Compound & System & Method & Remark & Result \\
\hline
amorphous InGaZnO4 of low density (4.75 g/cm³) & Zn atom (bonded to 4 O at 1.93 to 2.10 Å), defect-free, quenched sample 4 & r²SCAN & such values missed their lab check; a learned potential made the glass; the sign means little, as η is near 1 & ⁶⁷Zn NQCC (C_Q) 25.6 MHz; EFG tensor asymmetry 0.94 \\
In-Ga-Zn oxide (amorphous, 1:1:2 metal atomic ratio) & Zn atom (bonded to 4 O; 3.00 Å from the defect) at an O vacancy holding two H (charge 0; as two H on metals; the missing O was bonded to 1 In and 3 Zn; nearest metals Zn at 1.8 Å, In at 2.1 Å, Zn at 2.1 Å, Zn at 2.6 Å and Zn at 3.5 Å) & r²SCAN & such values missed their lab check; a learned potential made the glass & ⁶⁷Zn NQCC (C_Q) 24.8 MHz; EFG tensor asymmetry 0.70 \\
amorphous In-Zn oxide (In:Zn = 1:3) & Zn atom (neighbours O at 1.84, 1.89 and 1.97 Å; nearest metal Zn at 2.80 Å; 2.35 Å from the defect) at an O vacancy (charge +2; the missing O was bonded to 2 In and 1 Zn; nearest metals In at 2.3 Å, Zn at 2.3 Å, In at 2.7 Å, Zn at 2.8 Å and Zn at 2.9 Å) & HSE06 on r2SCAN geometries & such values missed their lab check; a learned potential made the glass & ⁶⁷Zn NQCC (C_Q) 53.7 MHz; EFG tensor asymmetry 0.49 \\
amorphous In-Ga-Zn oxide (In:Ga:Zn = 1:1:4) & Zn atom (bonded to 4 O at 1.92 to 2.08 Å), defect-free, quenched sample 1 & LAK on r2SCAN geometries & such values missed their lab check; a learned potential made the glass & ⁶⁷Zn NQCC (C_Q) 27.6 MHz \\
In-Zn-O in the amorphous phase (In:Zn at. ratio 1:1) & Zn atom (bonded to 4 O; 2.77 Å from the defect) at an O vacancy holding two H (charge 0; as two H on metals; the missing O was bonded to 3 In and 1 Zn; nearest metals Zn at 1.9 Å, In at 2.1 Å, In at 2.2 Å, In at 2.7 Å and Zn at 3.2 Å) & r²SCAN & such values missed their lab check; a learned potential made the glass & ⁶⁷Zn NQCC (C_Q) -18.1 MHz; EFG tensor asymmetry 0.57 \\
In-Zn-O in the amorphous phase (In:Zn at. ratio 1:2) & Zn atom (bonded to 4 O at 1.94 to 2.13 Å), sample 1, generated by quenching, no defect introduced & r2SCAN with semicore states & such values missed their lab check; a learned potential made the glass & ⁶⁷Zn NQCC (C_Q) 23.3 MHz \\